crystal, case, functional, remark, isotropic hyperfine interaction with the ²⁹Si nucleus [MHz], axial component b of the ²⁹Si hyperfine tensor (A∥ = a + 2b) [MHz]
silicon, "substitutional Co, charge -2, spin 3/2, about Td symmetry, nucleus: Si with 4 Si at 2.35 to 2.36 Å, 5.94 Å from the atom with the most spin, mean of 12 alike", PBEsol on HSE06 geometries, sensitive to the k-mesh; the isotropic part lacks core polarization, -12.6, -0.68